crystal & space group & system & functional & result \\
\hline
Sc5GeS5 & C2/m, monoclinic & - & r²SCAN & density of states N(E) averaged over approximately EF ± 0.4 eV 0.222 states/eV per atom \\
Cu6MnO8 & I4/mmm & Al substituting for Cu, 1 in 12 & r²SCAN & substitutional energy -4.30 eV \\
Ti3TaAl2C2 & P3m1, trigonal & silver on the titanium site (site 2 of 3), 1 in 12 & r²SCAN & density of states N(E) averaged over approximately EF ± 0.4 eV 0.478 states/eV per atom \\
Mg4AgIn5 & P4/mmm, tetragonal & - & LDA & density of states N(E) averaged over approximately EF ± 0.2 eV 0.340 states/eV per atom \\